Calculated properties

* gaseous Rh((CH3)3CNH)Cl2: ωB97M-V//ωB97X-D3(BJ) (remark: a ground state's spin is unsure) energy of the singlet relative to the triplet 1.8 kJ/mol
* gaseous Ni((CH3)3CNH)Cp: PBE0-D3(BJ)//ωB97X-D3(BJ) (remark: the singlet is spin-contaminated, so the true gap may be twice this) energy of the singlet relative to the triplet 37.1 kJ/mol
* gaseous Re(SiClF2)Cl4: PBE0-D3(BJ)//ωB97X-D3(BJ) (remark: the singlet is spin-contaminated, so the true gap may be twice this; strong spin-orbit coupling is left out) energy of the singlet relative to the triplet 26.7 kJ/mol